Simulation summary

BiSbSTe₂, 2D form, -1% equibiaxial in-plane strain by TPSS -> electron affinity χ 4.27 eV